Calculated properties

[HSE06] KGdYCl4 in P1: calculated band-gap energy = 1.10 eV